Simulation summary

* RuTi [Pm-3m], Au diffusion via vacancies, replacing ruthenium, with a ruthenium-site vacancy as its partner: DFT (r2SCAN) (remark: not checked against measurements; an upper bound; activation energies built on it missed their lab check) migration barrier in all three dimensions 4.18 eV, highest saddle-point energy for solute jumps, relative to the most stable solute–vacancy pair 4.07 eV